Simulation summary

Formula  Functional  Remark  log10(k_uni/s⁻¹) at 300 °C, 100 Pa N2 buffer gas
gas-phase reaction SiH(CH3)3 → Si(CH3)2 + CH4  transition-state theory on PBE0-D3(BJ) with Lindemann falloff  the same calculation in ωB97M-V missed its lab check on main-group rates  -14.1